{"compound": "Hf3Si", "system": "(100)-oriented slab, ~11 Å thick", "method": "DFT-PBEsol", "electron work function [eV]": 3.74}
{"compound": "Ti7Sn4", "space_group": "R-3m, #166", "system": "(10-11) facet, film thickness 14.3 Å", "method": "DFT (LDA)", "electron work function [eV]": 3.94}
{"compound": "TiNiCu2", "space_group": "P4/nmm", "system": "(101) surface, 8.8 Å film", "method": "TM", "electron work function [eV]": 4.64}
{"compound": "Au2Zn3", "space_group": "Fdd2", "system": "(010) surface, 13.2 Å film", "method": "mBEEF", "electron work function [eV]": 4.64}